Calculated properties

CaCu4P2 (space group P42/mnm) by PBEsol → net magnetic moment μ 0.00 Bohr magnetons per atom
CdMn₂FeTe₄ (space group No. 121) by HSE06 → theoretical band gap Eg 2.37 eV
Sc₈C₅ (space group No. 12) by r²SCAN → net magnetic moment μ 0.00 Bohr magnetons per atom
InAlS₃ (space group No. 169) by HSE06 → net magnetic moment μ 0.00 Bohr magnetons per atom